Computed values

LuMo5 intermetallic (P4/mmm), -0.5% axial strain in the [100] direction by PET-OMAD-S (machine-learned potential) (remark: without LO-TO splitting) → maximum zone-center phonon frequency (no LO-TO splitting) 250 1/cm
ordered RbCl0.5Br0.5 (P4/mmm) by DFT-LDA → volume 34.9 Å³ per atom